{"compound": "K4TiS4", "space_group": "P4_2/nmc", "method": "r2SCAN+rVV10 shifted to the HSE06 gap", "direct absorption edge (α = 1 μm⁻¹) [eV]": 3.87, "calculated optical absorption onset relative to Eg [eV]": 0.13, "direct absorption edge (α = 10 μm⁻¹) [eV]": 3.93, "linear absorption coefficient (direct transitions, 589 nm) [per μm]": 0.00, "limiting efficiency of a 0.5-micrometre-thick solar cell based on the direct absorption spectrum [%]": 0.1}
{"compound": "zinc orthoarsenate", "space_group": "C2/c", "method": "r²SCAN", "formation energy [eV/atom]": -1.52}
{"compound": "RhHf2N2", "space_group": "I4/mmm", "method": "r²SCAN", "Rh 4d orbital occupancy per atom": 8.1, "mean energy of the filled rhodium 4d states measured from the Fermi level [eV]": -3.31, "Hf 5d orbital occupancy per atom": 2.4, "mean energy of the filled hafnium 5d states measured from the Fermi level [eV]": -4.53, "N 2p orbital occupancy per atom": 4.1, "mean energy of the filled nitrogen 2p states measured from the Fermi level [eV]": -5.70}
{"compound": "Ba3Sr3ZnIn2", "space_group": "P-62m", "method": "r²SCAN", "mean Bader charge on barium atoms [e]": 0.86, "mean Bader charge on strontium atoms [e]": 1.18, "mean Bader charge on zinc atoms [e]": -1.87, "mean Bader charge on indium atoms [e]": -2.13}
{"compound": "C28H34N8O8S2", "space_group": "P-1", "method": "r2SCAN+rVV10", "shortest O–S distance [Å]": 1.47}
{"compound": "NiRh6Ir", "space_group": "C2/m", "method": "r²SCAN", "mean Bader basin volume V_Bader of Ni [Å3]": 10.5, "mean Bader basin volume V_Bader of Rh [Å3]": 13.7, "mean Bader basin volume V_Bader of Ir [Å3]": 15.1}
{"compound": "Sr2Mg12Sn7", "space_group": "P-3", "method": "r²SCAN", "Sr-4d N(EF) per eV per Sr atom": 0.057, "Sn-5s N(EF) per eV per Sn atom": 0.005, "Sn-5p N(EF) per eV per Sn atom": 0.19}
{"compound": "Y2Sc4Ga3N3", "space_group": "C2/c", "method": "r²SCAN", "ρ × λ (worst axis) [×10⁻¹⁶ Ω m²]": 116}
{"compound": "C17H12FNO", "space_group": "P-1", "method": "r2SCAN+rVV10", "linear pressure coefficient of Eg [meV/GPa]": -176, "calculated slope of Eg versus the natural logarithm of volume [eV]": 2.03, "calculated V(∂Eg^dir/∂V) [eV]": 2.10, "inverse volume compressibility [GPa]": 11.5}
{"compound": "Ca2Mg3", "space_group": "P4/mmm", "method": "r²SCAN", "Im ε_inter at ħω = 0.5 eV": 61, "Im ε_inter at ħω = 0.75 eV": 27, "Im ε_inter at ħω = 1 eV": 17, "Im ε_inter at ħω = 1.25 eV": 18, "Im ε_inter at ħω = 1.5 eV": 13, "Im ε_inter at ħω = 2 eV": 7.8}
{"compound": "FePd2Pt5", "space_group": "I4/mmm", "method": "r²SCAN", "elastic modulus c11 [GPa]": 298, "elastic modulus c12 [GPa]": 219, "elastic modulus c13 [GPa]": 190, "elastic modulus c33 [GPa]": 295, "elastic modulus c44 [GPa]": 104, "elastic modulus c66 [GPa]": 114}
{"compound": "TlAtCl4", "space_group": "Fddd", "method": "HSE06", "calculated Eg^dir [eV]": 2.86, "bandgap calculated with spin–orbit coupling (SOC) [eV]": 2.78, "calculated smallest direct gap including spin–orbit coupling (SOC) [eV]": 3.22}